Simulation summary

Pca2_1 HfO2 (001) slab in vacuum (6 cation layers), 26 Å² surface cell, each face with 1 O replaced at 2 F per O, polar along [001], faces identified by polarization as cut | one-shot HSE06 on r2SCAN+rVV10 orbitals and geometries (remark: not checked against measurements; the film left that phase as it relaxed, and what it became depends on the search; the k-mesh can miss a band edge) | ionisation energy (polarization's positive face): 8.53 eV | ionisation energy (polarization's negative face): 8.67 eV | electron affinity (polarization's positive face): 2.91 eV | electron affinity (polarization's negative face): 3.05 eV | calculated band gap (counting any surface states): 5.62 eV
freestanding ZrO2 membrane with (110) faces and 8 cation layers, derived from the monoclinic P21/c polymorph, after adsorption of 3 HCl per 39 Å² on each of the two surfaces | r2SCAN+rVV10 (remark: not checked against measurements; sensitive to the arrangement of H; the k-mesh can miss a band edge) | ionisation energy (mean of both faces): 8.17 eV | electron affinity (mean of both faces): 4.49 eV | calculated band gap (counting any surface states): 3.69 eV
a free-standing (111) film of 8 cation layers cut from polar orthorhombic (Pca21) Hf0.5Zr0.5O2, polar axis c, Hf and Zr in alternate planes, with 1 × (OH⁻ added on the positive face and H⁺ added on the negative face) per 45 Å² cell | one-shot HSE06 on r2SCAN+rVV10 orbitals and geometries (remark: this method missed its lab check; sensitive to the arrangement of H; the k-mesh can miss a band edge) | ionisation energy (from the bulk band edge, polarization's positive face): 7.84 eV | ionisation energy (from the bulk band edge, polarization's negative face): 7.04 eV
a free-standing (100) film of 6 cation layers cut from rutile (P42/mnm) SnO2, in-plane lattice relaxed, with areas as cut, bare | r2SCAN+rVV10 (remark: the same calculation in HSE06 missed its lab check; the k-mesh can miss a band edge) | ionisation energy (from the bulk band edge, mean of both faces): 8.48 eV
a free-standing (101) film of 3 cation layers cut from rutile (P42/mnm) GeO2, bare | one-shot HSE06 on r2SCAN+rVV10 orbitals and geometries (remark: this method missed its lab check; it may have no barrier to the lower form; only metastable; the k-mesh can miss a band edge) | ionisation energy (from the bulk band edge, mean of both faces): 8.44 eV
free-standing (001)-oriented anatase TiO2 film (I41/amd, 6 cation layers thick), 2×2 cell, with 3 × (O replaced by 2 F) on each face per 57 Å² cell | one-shot HSE06 on r2SCAN+rVV10 orbitals and geometries (remark: not checked against measurements; the k-mesh can miss a band edge) | ionisation energy (mean of both faces): 9.69 eV
free-standing β-Ga2O3 (100) slab (C2/m phase) with 6 cation layers, Miller indices referred to a 12.2 × 3.0 × 5.8 Å cell, 2×1 surface cell, 2 HF adsorbed per 35 Å² cell on each surface | r2SCAN+rVV10 (remark: the same calculation in HSE06 missed its lab check; sensitive to the arrangement of H; the k-mesh can miss a band edge) | ionisation energy (from the bulk band edge, mean of both faces): 7.63 eV
a free-standing (110) film of 10 cation layers cut from rock salt (Fm-3m) MgO, 2×2 cell, with 2 × (O replaced by 2 F) on each face per 50 Å² cell | r2SCAN+rVV10 (remark: the same calculation in HSE06 missed its lab check; the k-mesh can miss a band edge) | ionisation energy (from the bulk band edge, mean of both faces): 7.67 eV
a free-standing (-111) film of 6 cation layers cut from monoclinic (P21/c) HfO2, bare, doped with 2 Al for Hf and 1 O vacancy per 44 Å² cell, dopants in the middle layers | r2SCAN+rVV10 (remark: not checked against measurements; the k-mesh can miss a band edge) | ionisation energy (face with the higher vacuum level): 6.87 eV | ionisation energy (face with the lower vacuum level): 6.81 eV | electron affinity (face with the higher vacuum level): 2.72 eV | electron affinity (face with the lower vacuum level): 2.66 eV | calculated band gap (counting any surface states): 4.14 eV
(110) slab in vacuum with 12 cation layers cleaved from bulk rock-salt AlN (space group Fm-3m), no adsorbates | r2SCAN+rVV10 (remark: the same calculation in HSE06 missed its lab check; the k-mesh can miss a band edge) | ionisation energy (from the bulk band edge, mean of both faces): 5.57 eV
isolated GaN(11-20) slab of 10 cation planes built from the P6_3mc wurtzite phase, after adsorption of 1 HF per 29 Å² on each of the two surfaces | one-shot HSE06 on r2SCAN+rVV10 orbitals and geometries (remark: not checked against measurements; sensitive to the arrangement of H; the k-mesh can miss a band edge) | ionisation energy (mean of both faces): 7.51 eV | electron affinity (mean of both faces): 4.39 eV | calculated band gap (counting any surface states): 3.12 eV
a free-standing (110) film of 7 cation layers cut from zinc blende (F-43m) ZnO, indexed on a 4.5 × 4.5 × 4.5 Å cell, bare | HSE06 on r2SCAN+rVV10 geometries (remark: this method missed its lab check; the k-mesh can miss a band edge) | ionisation energy (from the bulk band edge, mean of both faces): 7.03 eV